Task: estimate the r2SCAN+rVV10 result for triclinic Np3O8F2 (P-1).
Answer: exfoliation energy per unit area 16.3 meV/Å², energy cost per atom of exfoliating a layer 45 meV atom⁻¹ and IE (monolayer) 7.72 eV

Q: What does DFT-r2SCAN give for a (114)-oriented tetragonal FePd3Pt4 surface (I4/mmm) (top layer FePd3Pt4, then FePd3Pt4)?
A: The surface energy σ is 1.7 J m-2.

Q: What does DFT-r2SCAN give for migration of the N(O)–V(O) pair in rhombohedral LiTaO3 (R3c) (+1 charge state)?
A: The (0 0 1) in-plane migration barrier is 1.85 eV, the energy of the highest saddle point for an impurity jump is 1.85 eV and the upper limit on E_mig for 3D diffusion is 2.01 eV.

Q: What does r2SCAN with HSE06 band edges give for a Lu(Ba) center in rhombohedral Ba3Lu4O9 (R32) (site 3a at 0 0 0) (remark: The perfect crystal gains by a distortion that a defect or a carrier set off in another calculation, so it is probably unstable at 0 K, and these numbers are for the undistorted form; From another starting structure this defect rearranged the whole cell, so a lower form exists, its energies are upper limits, and its levels may be wrong)?
A: The ε(+1/0) − E_v is 4.08 eV and the donor ionization energy (+1/0) is 0.62 eV.

Task: estimate the r2SCAN with HSE06 band edges result for a Ge(Mg) center in orthorhombic Mg2GeO4 (Pnma) (site 4c at 0.22 0.25 0.49) (remark: further charges may be stable).
Answer: emission FWHM at room temperature for hole capture in charge state 0 0.74 eV

Q: What does DFT-HSE06 give for a (10-11)-oriented hexagonal BaFe4O7 surface (P63/m) (top layer O, then O and Fe, from the bulk band edges)?
A: The IP is 6.0 eV.

Q: What does r2SCAN+rVV10 give for monoclinic AgW2O2F9 (P2/c)?
A: The exfoliation energy per unit area is 19.2 meV/Å², the energy cost per atom of exfoliating a layer is 35 meV atom⁻¹ and the IE (monolayer) is 8.67 eV.

Task: estimate the DD-RSH-CAM result for a Cl(Se) center in ullmannite-type BiIrSe (remark: further charges may be stable).
Answer: ε(+1/0) − E_v 1.01 eV and donor ionization energy (+1/0) 0.00 eV